We ran optB88-vdW on rev-vdW-DF2 geometries on an ordered monolayer of the amine C10H6F17N (R-NH2 → RNH2*, R = 1H,1H,2H,2H-perfluorodecyl) on bare Ti(0001) substrate (Γ = 2.69 molecules nm⁻², 1/cell) (remark: not checked against measurements; r2SCAN+rVV10's magnetism here may be an artefact; noisy by about 0.05 eV) and found that its work function of the uncoated surface is 4.58 eV.
We ran optB88-vdW on rev-vdW-DF2 geometries on an ordered monolayer of the carboxylic acid C11H5F17O2 (R-COOH → RCOO* + ½ H2, R = 1H,1H,2H,2H-perfluorodecyl) on bare Ir(111) substrate (Γ = 3.14 molecules nm⁻², 2/cell) (remark: not checked against measurements; noisy by about 0.05 eV) and found that its work function of the uncoated surface is 5.78 eV.
When an ordered monolayer of the phosphonic acid C18H39O3P (R-PO(OH)2 → RPO3* + H2, R = octadecyl) on bare Al(111) substrate (Γ = 4.15 molecules nm⁻², 2/cell) is calculated with r2SCAN+rVV10 on rev-vdW-DF2 geometries (remark: not checked against measurements), the work function of the uncoated surface is 4.15 eV.
We ran r2SCAN+rVV10 on rev-vdW-DF2 geometries on an ordered monolayer of the thiol C18H38S (R-SH → RS* + ½ H2, R = octadecyl) on clean θ-TaN(0001) (Ta-terminated) (Γ = 4.48 molecules nm⁻², 1/cell) (remark: not checked against measurements) and found that its work function of the uncoated surface is 5.25 eV.